Ba2TiPbO6 (P4/mmm) | DFT (PBEsol) | elastic Debye temperature 471.3 K
Ge2SiN4 (R3m), -1.5% biaxial strain in the (0001) plane | DFT (PBE) (remark: doubtful) | energy relative to the unstrained cell 8.870 meV/atom
ordered AlSe$_{0.5}$S$_{0.5}$ (R3m, no. 160) | MACE-MPA-0+D3(BJ) (machine-learned potential) | volume 23.4 Å³/atom
cubic diamond (C), uniaxially strained by -3% along [001], zero transverse strain | LCBOP (force field) | energy relative to the unstrained cell 17.57 meV/atom | uniaxial stress, positive in tension -33.45 GPa
Ga$_5$P$_2$Bi$_3$ (Imm2, no. 44), -1.5% (100) biaxial strain | DFT (PBE) (remark: doubtful: the k-mesh, or the interpolation on it, may be too coarse) | density of states within about 0.2 eV of the Fermi level 0.070 states/eV per atom
Pb5SSeTe3 (I4mm), -0.8% uniaxial strain along [001] | DFT (LDA) | energy relative to the unstrained cell 0.705 meV/atom | uniaxial stress, positive in tension -1.015 GPa
WPt (Pmma, no. 51) | DFT (r2SCAN) | volume 15.3 Å³/atom
La$_2$ScAlO$_6$ (P4/mmm, no. 123), pressure: 7.5 GPa | DFT (r2SCAN) | calculated smallest direct gap 3.416 eV